Calculations on conduction-band electrons in tetragonal MgCdSn2As4 (space group I-4, #82) with HSE06+SOC yield a Seebeck coefficient at 600 K (doping 1e+18 per cm³) of -245 μV/K and a Seebeck coefficient at 600 K (doping 1e+19 per cm³) of -96 μV/K.